Compound, Space group, System, Method, E_vac − E_CBM [eV]
zinc telluride (ZnTe), -, "thin (10-10)-oriented layer, thickness of about 11 Å, with substitution of the outermost Te by S", HSE06@PBE, 3.65
germanium nitride (Ge3N4), -, "thin (0001)-oriented layer, thickness of about 8 Å, with substitution of the outermost N by P", RPBE, 4.49
gallium(II) sulfide (GaS), #187, "freestanding sheet, 2-layer stack", PBE+D3(BJ), 3.89
cadmium sulfide (CdS), -, "thin (11-20)-oriented layer, roughly 8 angstroms thick", DFT (LDA), 4.67